DFT results

Crystal	Symmetry	System	Functional	Remark	Result
ScAlN2	P4/mmm	+2% biaxial strain in the (001) plane, other dimensions held	PET-MAD-S 1.6 (machine-learned potential)	-	E(ε) − E(0) 12.26 meV/atom; direction-averaged in-plane stress σ_ip (positive for tension) 9.311 GPa
ordered Sn₀.₁₂₅Ge₀.₁₂₅Si₀.₇₅	R3m	-	GFN1-xTB (tight binding)	without LO-TO splitting	highest optical phonon frequency at Γ 453 cm^-1
B2 TiAl	Pm-3m	-	MEAM (force field)	-	cell volume per atom 16.9 Å³ per atom
MgZnSn₂O₆	Cm	-	MACE-MPA-0 (machine-learned potential)	without LO-TO splitting	highest optical phonon frequency at Γ 624 cm^-1